First-principles data

threefold vacancy beside Sc in polar HfO2 at Δμ(O) = −2 eV was studied in VASP (PBEsol, Makov-Payne) (remark: Fermi level 2 eV below the conduction edge), where its formation energy equals 2.37 eV.